DD-RSH-CAM gives interstitial K (K(i)) in Al8SbAs7 (F-43m) (alloy with an ordered atomic arrangement) (remark: a lower state may be missing; this method missed its lab check) a highest stable charge of 1 e and a lowest stable charge of 0.00 e.
DFT-HSE06 predicts that interstitial Ag (Ag(i)) in tetragonal perovskite BaTiO3 (remark: the perfect host is probably unstable at 0 K; a further charge may be stable; a lower state may be missing; this method missed its lab check) has a highest stable charge of 3 e and a lowest stable charge of 0.00 e.
DFT-HSE06 predicts that interstitial B in Zn4SeS3 (P-43m) (an ordered alloy) (remark: a lower state may be missing; a further charge may be stable; this method missed its lab check) has a highest stable charge of 3 e and a lowest stable charge of -1 e.